DFT results

KBaSb [#216] | r2SCAN+rVV10 | ρ_calc 3.60 g/cm³ | energy above the convex hull of competing phases 66 meV/atom | cohesive energy E_c 2.94 eV/atom
KBi3O5 [#7] | DFT-PBEsol | ρ_calc 7.50 g/cm³ | energy above the convex hull of competing phases 54 meV/atom
alpha-NaFeO2-type SrHfN2 | r2SCAN+rVV10 | ρ_calc 8.63 g/cm³ | energy above the convex hull of competing phases 5 meV/atom | cohesive energy E_c 6.23 eV/atom
Co3Mn4O14 [R3] | r2SCAN+U+rVV10 | ρ_calc 4.80 g/cm³ | energy above the convex hull of competing phases 134 meV/atom
Ni15VSi8O32 [Cm] | r2SCAN+U | ρ_calc 5.25 g/cm³ | energy above the convex hull of competing phases 79 meV/atom
Li4PtAg4Sn3 [P3m1] | DFT (r2SCAN) | ρ_calc 8.08 g/cm³ | energy above the convex hull of competing phases 32 meV/atom | cohesive energy E_c 3.11 eV/atom | DOS at E_F 0.26 per eV per atom
Hg8VMo7O32 [#3] | DFT (r2SCAN) | ρ_calc 7.18 g/cm³ | energy above the convex hull of competing phases 26 meV/atom | cohesive energy E_c 4.45 eV/atom
Y11GeW12O48 [P1] | r2SCAN+U | ρ_calc 7.17 g/cm³ | energy above the convex hull of competing phases 93 meV/atom